With HSE06 (relaxed in HSE06), we obtain for oxygen vacancy in amorphous indium–zinc oxide (In:Zn atomic ratio 5:1) (remark: a learned potential made the glass; not checked against measurements; the RPA puts such levels lower in energy; some of its traps are shallow in r2SCAN, and may ionise in a larger cell) a standard deviation over samples of the transition level (+2/0, between each charge's most stable site) of 0.15 eV. Calculations on the W-N pair (WHf–NO) in HfZrO4 [Pc] (polar orthorhombic phase, Hf and Zr in alternate (001) planes, charge +1, on the O site with 2 Hf at 2.04 to 2.13 Å and 1 Zr at 2.17 Å, atom: Hf with 6 O at 2.03 to 2.24 Å and 1 N at 2.30 Å, 2.3 Å from the defect) with HSE06 ΔSCF on r2SCAN geometries (remark: such values missed their lab check, which had only other elements; the frozen core may make Hf's shifts 10 to 20% too large) yield a core-level Hf 4f binding-energy shift (relative to the perfect crystal) of 0.15 eV. With DD-r2SCAN, we obtain for a Co dopant on a Hf site (CoHf) in m-HfO2 (M_tot = 4 μ_B at q = -1, M_tot = 3 μ_B at q = -2) a mass-weighted displacement ΔQ between the charge states (-1/-2) of 2.00 amu^½ Å and a largest displacement of an atom between the charge states (-1/-2) of 0.16 Å. Calculations on one He atom in amorphous organosilicate dielectric (SiCOH) averaging 0.33 methyl groups per silicon atom (simulated as Si30C10O55H30) (diffusion bottleneck in a single cell, its center 2.08 Å from the closest atom of the guest-free glass, closest contact d(He–H) = 2.19 Å) with transition-state theory on r2SCAN+rVV10 (remark: not checked against measurements; the glass is a bond-switching model; uncertain by an order of magnitude or more; a real film may be far more permeable) yield a log10 of the permeability in mol/(m s Pa) (that cell's, dilute gas, 25 °C) of -13.4, a log10 of the permeability in mol/(m s Pa) (that cell's, dilute gas, 200 °C) of -13.1 and a log10 of the permeability in mol/(m s Pa) (that cell's, dilute gas, 400 °C) of -12.9.